Calculated properties

tetragonal ZrScN₂ (space group P4/mmm) by GGA-PBE (remark: doubtful) => ΔE_mix vs. Fm3̄m ZrN and Fm3̄m ScN -51.54 meV/atom